First-principles data

Calculations on CsTa6C3Se6 (P-31m) with r²SCAN yield a shear modulus G of 26 GPa and a Young's modulus of 67 GPa. Calculations on the (0001) surface of TaW3N6 (P63/mcm) with r²SCAN yield a work function of 3.71 eV. With r²SCAN, we obtain for Cs2PbTe2 (P-1) a net magnetization of 0.00 Bohr magnetons per atom. With r2SCAN+rVV10, we obtain for CsLiGa2Te2Se2 (I-4m2) a crystallographic density Dx of 4.95 g cm⁻³, a decomposition energy ΔEd (compound minus competing phases) of 82 meV/atom and a cohesive energy of 3.25 eV atom⁻¹.